DFT results

crystal & symmetry & case & observed & theory & remark & result \\
\hline
α-cristobalite SiO$_2$ & P4$_1$2$_1$2, No. 92 & Sb on the Si site, 1 in 8 & - & MACE-MPA-0 (machine-learned potential) & - & substitution energy 5.86 eV \\
NbW & Cmmm, No. 65 & (0 1 0) slab, 9.1 Å film & - & DFT-PBE & - & mean distance to the nearest neighbour 2.737 Å; distance between the film's outermost nuclei 6.898 Å; shortest distance between two atoms 2.671 Å \\
Te-I & - & (10$\bar{1}$1) slab, 12.6 Å film & bulk Te (P3121): band gap = 0.33 eV (0 K) & DFT-PBE & - & calculated band gap 0.00 eV \\
Hf$_3$ZrSe$_8$ & P$\bar{3}$m1, No. 164 & neutral Hf vacancy (site 1 of 2), 36-atom cell & - & PBE+D3(BJ) & doubtful: the moment doesn't fit the electron count, so bands are partly filled on this k-mesh & net spin moment of the cell 1.72 μB; largest spin moment on one atom 0.175 μB \\
Ti$_3$Al$_5$ & Pmmm, No. 47 & - & - & DFT-PBEsol & - & lattice constant a 3.882 Å; lattice constant b 3.998 Å; lattice constant c 8.055 Å \\
Mg$_4$ZnO$_5$ & C2/m, No. 12 & (1 0 0) slab, 4.3 Å film & - & SCAN & - & calculated smallest direct gap 0.805 eV \\
wurtzite AlP & - & (10$\bar{1}$0) slab, 13.5 Å film & - & PET-MAD-S 1.6 (machine-learned potential) & - & surface energy 0.90 J/m² \\
Mg$_2$CdZn$_3$O$_6$ & P3m1, No. 156 & - & - & DFT-PBE & - & lattice constant a 3.094 Å; lattice constant c 15.26 Å \\
Ta$_3$CN$_2$ & Amm2, No. 38 & (0 1 0) slab, 9.2 Å film & - & DFT-PBE & - & work function 4.46 eV \\
B$_6$P$_5$As & Cm, No. 8 & - & - & DFT (LDA) & - & calculated widest gap near the Fermi level 1.152 eV; calculated gap between filled and empty levels 1.152 eV \\
In$_2$GaAl$_2$Sb$_5$ & R3m, No. 160 & (11$\bar{2}$0) slab, 6.8 Å film & - & DFT-PBE & - & ionization potential 4.73 eV \\
GeSi$_3$O$_8$ & Pmmm, No. 47 & neutral O vacancy (site 3 of 4), 36-atom cell, from the pure elements & - & PBEsol+D3 & doubtful: it includes the strain energy of another functional's geometry & formation energy 5.01 eV \\
HfCd & P4/nmm, No. 129 & (1 1 0) slab, 4.3 Å film & - & PET-MAD-S 1.6 (machine-learned potential) & - & surface energy 1.48 J/m² \\
NbMnC & Pnc2 & P substituting for C (next to 2 Mn and 4 Nb), 1 in 8 & - & DFT-PBEsol & - & density of states within about 0.4 eV of the Fermi level 0.693 states/eV per atom; spin polarisation near the Fermi level 12.95 %; net spin moment of the cell 12.74 μB; largest spin moment on one atom 1.859 μB \\
Pd4Se4Te3S & P1 & - & - & DFT-PBE & - & volume 22.5 Å³ per atom \\
ScGa3Al2N6 & Cm & - & - & rSCAN & doubtful: it includes the strain energy of another functional's geometry & formation energy -1.12 eV per atom \\